- NH₂/NH-terminated β-Si₃N₄(0001) (6.0 NH₂ nm⁻², 6.0 NH nm⁻²), band of the bend of NH bonded to Ru and Si (the lower in wavenumber of 2 such; one mode per cell) at the reacting site after the step N-H* + RuCp2 → N-Ru(C5H5)* + CpH, lateral cell size 1.5 nm²: r2SCAN+rVV10 (remark: such values missed their lab check in r2SCAN+rVV10; the product may have lower forms; less sure, as it couples to atoms that were held) ω_harm 718 cm^-1
- 4H-SiC, Si-Si pair (SiC–SiC), 4H polytype, charge 0, Cs symmetry, local vibrational mode: the 3rd highest of 5, in a phonon gap: PBEsol at r2SCAN's lattice (remark: its lab check passed, but had no case like this) harmonic vibrational wavenumber 650 cm^-1
- bixbyite Y₂O₃(111) hydroxylated to 3.1 bridging OH groups per nm², band of the antisymmetric Si-C stretch of CH3 bonded to Si (mixed with the rock of CH3 bonded to Si; 2 modes per cell) at the reacting site after the step O-H* + SiMe3(NMe2) → O-SiMe3* + HNMe2, lateral cell size 1.9 nm²: PBEsol (remark: such values missed their lab check in r2SCAN+rVV10; the product may have lower forms) intensity-weighted harmonic frequency ΣI_iω_i/ΣI_i 647 cm^-1
- hydroxylated (101) face of α-cristobalite SiO₂ with 4.9 OH nm⁻² present as single silanols, band of the scissor of CH2 bonded to two C (one mode per cell) at the reacting site before the step O-Ru(EtCp)* + N2H4 → O-Ru(NHNH2)* + EtCpH (earlier: Ru(EtCp)(dmpd) binds at O-H and loses dmpd as Hdmpd; dmpd = 2,4-dimethylpentadienyl), lateral cell size 1.6 nm²: PBEsol (remark: such values missed their lab check in r2SCAN+rVV10; another conformer than in r2SCAN+rVV10) ω_harm 1395 cm^-1
- OH-covered monoclinic HfO₂(1̄11) (2.3 terminal OH nm⁻², 2.3 bridging OH nm⁻²), band of the antisymmetric Mo-F stretch of F bonded to Mo (one mode per cell) at the reacting site before the step O-MoF5* + H2O → O-MoF4(OH)* + HF (earlier: MoF6 binds at O-H and loses F as HF), lateral cell size 1.3 nm²: rev-vdW-DF2 (remark: such values missed their lab check in r2SCAN+rVV10; other bonds also changed, which the equation doesn't show) ω_harm 631 cm^-1
- indium phosphide InP, P-on-In antisite (PIn), charge 0, C3v symmetry, local vibrational mode: the 3rd highest of 6, mostly of atoms other than the defect's P, in a phonon gap: r²SCAN (remark: its lab check passed, but had no case like this) harmonic vibrational wavenumber 274 cm^-1, vibrational wavenumber in the harmonic approximation using a cell with 64 sites and a single k point 274 cm^-1
- hydroxylated α-Al2O3(0001), with 15.3 bridging OH per nm², band of the bend of OH bonded to two Al and Ti (mixed with the bend of OH bonded to two Al; the 4th highest in wavenumber of 4 such; one mode per cell) at the reacting site after the step O-SiMe3* + TiCl4 → O-TiCl3* + SiMe3Cl (earlier: SiMe3(NMe2) binds at O-H and loses NMe2 as HNMe2), 1.4 nm² cell: PBEsol (remark: such values missed their lab check in r2SCAN+rVV10; the product may have lower forms) ω_harm 848 cm^-1
- InGaZnO₄ (amorphous, surface OH: 6.9 nm⁻²), band of the Ga-O stretch of OH bonded to Ga (the higher in wavenumber of 2 such; one mode per cell) at the reacting site before the step O-H* + MoO2Cl2 → O-MoO2Cl* + HCl, lateral cell size 1.2 nm²: rev-vdW-DF2 (remark: such values missed their lab check in r2SCAN+rVV10; one small patch, and a learned potential made the glass) ω_harm 641 cm^-1
- Mo(110) (clean), band of the symmetric Mo-C stretch of CH bonded to two C and three Mo (mixed with the Mo-C stretch of C bonded to three C and Mo; one mode per cell) at the reacting site after the step Pt(MeCp)Me3 → Pt(MeCp)Me2* + Me*, lateral cell size 1.1 nm²: r2SCAN+rVV10 (remark: such values missed their lab check in r2SCAN+rVV10; other bonds also changed, which the equation doesn't show; the product may have lower forms) ω_harm 346 cm^-1, harmonic wavenumber with deuterium substituted for hydrogen 340 cm^-1
- bixbyite In₂O₃ (Ia3̄, cubic), O self-interstitial (Oᵢ), charge -2, C3 symmetry, local vibrational mode: the highest of 3, 2-fold degenerate: r²SCAN (remark: its lab check passed, but had no case like this) harmonic vibrational wavenumber 684 cm^-1, vibrational wavenumber in the harmonic approximation using a cell with 80 sites and a single k point 708 cm^-1, ω_harm (¹⁶O→¹⁸O at defect O) 679 cm^-1
- gallium phosphide GaP, Si-Te pair (SiGa–TeP), charge 0, C3v symmetry, local vibrational mode: the 3rd highest of 3, mostly of atoms other than the defect's Si, in a phonon gap: RPBE at r2SCAN's lattice (remark: its lab check passed, but had no case like this) vibrational wavenumber in the harmonic approximation using a cell with 64 sites and a single k point 297 cm^-1
- hydroxylated hexagonal La2O3(0001), with 10.0 OH per nm², band of the O-H stretch of weakly hydrogen-bonded OH bonded to three La (the higher in wavenumber of 2 such; one mode per cell) at the reacting site after the step O-HfCl3* + H2O → O-HfCl2(OH)* + HCl (earlier: HfCl4 binds at O-H and loses Cl as HCl), 1.2 nm² cell: PBEsol (remark: such values missed their lab check in r2SCAN+rVV10; one of several forms of this termination; the product may have lower forms) ω_harm 3614 cm^-1
- zinc-blende AlAs (F-43m), vacancy of As next to interstitial H, charge +2, C3v symmetry, local vibrational mode: the highest of 3, mainly a stretch of Al-H: RPBE at r2SCAN's lattice vibrational wavenumber in the harmonic approximation using a cell with 64 sites and a single k point 1455 cm^-1
- Si(100)-(2×1), with one NH2 and one H on each dimer, and every NH2 on the same side of the row, band of the Si-N stretch of NH bonded to Mo and Si (mixed with the Mo-N stretch of NH bonded to Mo and Si; the higher in wavenumber of 2 such; one mode per cell) at the reacting site after the step N-H* + MoO2Cl2 → N-MoO2Cl* + HCl, 1.2 nm² cell: r2SCAN+rVV10 (remark: the product may have lower forms) ω_harm 848 cm^-1
- pristine GaN(101̄0), band of the rock of CH3 bonded to N (the 2nd highest in wavenumber of 3 such; one mode per cell) at the reacting site after the step SiMe3(NMe2) → SiMe3* + NMe2*, lateral cell size 1.0 nm²: PBEsol (remark: the product may have lower forms) ω_harm 1053 cm^-1
- hydroxylated (001) surface of monoclinic ZrO₂ with 7.5 bridging OH groups per nm², band of the bend of OH bonded to two Zr (the 3rd highest in wavenumber of 4 such; one mode per cell) at the reacting site after the step O-H* + HfCl4 → O-HfCl3* + HCl, lateral cell size 1.1 nm²: rev-vdW-DF2 (remark: such values missed their lab check in r2SCAN+rVV10; the product may have lower forms) ω_harm 683 cm^-1
- bare Ge(100), with buckled dimers (p(2×2)), band of the C-H stretch of CH3 bonded to N (the 3rd highest in wavenumber of 3 such; one mode per cell) at the reacting site after the step Hf(NMe2)4 → Hf(NMe2)3* + NMe2*, 1.3 nm² cell: r2SCAN+rVV10 (remark: the product may have lower forms) ω_harm 2851 cm^-1, fundamental frequency in the Morse oscillator model 2722 cm^-1, harmonic wavenumber with deuterium substituted for hydrogen 2063 cm^-1
- gallium arsenide GaAs, Cu-O pair (CuGa–OAs), charge -1, C3v symmetry, local vibrational mode: the only one, 2-fold degenerate: PBEsol at r2SCAN's lattice vibrational wavenumber in the harmonic approximation using a cell with 64 sites and a single k point 394 cm^-1
- 2H-MoS₂, C-C pair (CS–CS), 2H polytype, at the measured lattice, charge -1, D3h symmetry, local vibrational mode: the 2nd highest of 5, shared by the defect's C and C, 2-fold degenerate: RPBE harmonic vibrational wavenumber 684 cm^-1
- bare Ir(111), band of the Ir-O stretch of O bonded to Ir and Mo (2 modes per cell) at the reacting site after the step MoO2Cl2 → MoO2Cl* + Cl*, 1.0 nm² cell: rev-vdW-DF2 (remark: such values missed their lab check in r2SCAN+rVV10; the product may have lower forms) intensity-weighted harmonic frequency ΣI_iω_i/ΣI_i 345 cm^-1
- cubic diamond (C), As-C pair (As_C–Cᵢ), charge +2, C1 but nearly Cs symmetry, local vibrational mode: the 2nd highest of 3 found about its light atoms: PBEsol at r2SCAN's lattice harmonic vibrational wavenumber 1630 cm^-1
- 2H-WS₂ (P6₃/mmc, hexagonal), vacancy-H pair (V_W–Hᵢ), 2H polytype, at the measured lattice, charge -2, Cs symmetry, local vibrational mode: the 3rd highest of 3, a bend or wag of H across its bond to S: r²SCAN harmonic vibrational wavenumber 689 cm^-1, harmonic frequency with the defect's H replaced by D 501 cm^-1, harmonic frequency with ³⁴S substituted for ³²S at a site 1.35 Å from the defect's H 688 cm^-1
- Rh(111) (clean), band of the rock of CH3 bonded to N (the highest in wavenumber of 3 such; one mode per cell) at the reacting site after the step SiMe3(NMe2) → SiMe3* + NMe2*, lateral cell size 1.0 nm²: r2SCAN+rVV10 (remark: such values missed their lab check in r2SCAN+rVV10; the product may have lower forms) ω_harm 1201 cm^-1, harmonic wavenumber with deuterium substituted for hydrogen 1051 cm^-1